Simulation summary

At the PBEsol on HSE06 geometries level, a Co substitutional on Al (Co<sub>Al</sub>) in corundum (Al<sub>2</sub>O<sub>3</sub>) (charge -2, spin 1, about C3 symmetry, nucleus: Al with 6 O at 1.90 to 1.93 Å, 2.6 Å from the atom with the most spin) (remark: the isotropic part lacks core polarization) shows an isotropic ²⁷Al hyperfine coupling a of -1.76 MHz and an axial ²⁷Al hyperfine coupling b (A∥ = a + 2b) of 0.93 MHz.
At the DD-PBE0 on HSE06 geometries level, a Be–Ge defect pair (Be<sub>Al</sub>–Ge<sub>Al</sub>) in AlN (charge -1, spin 1/2, about Cs symmetry, nucleus: Al with 4 N at 1.89 to 1.91 Å, 2.94 Å from the atom with the most spin, mean of 2 alike, the higher in isotropic coupling's size of 2 such) (remark: this charge is never the stable one; the isotropic part lacks core polarization) shows an isotropic ²⁷Al hyperfine coupling a of -9.67 MHz and an axial ²⁷Al hyperfine coupling b (A∥ = a + 2b) of 1.86 MHz.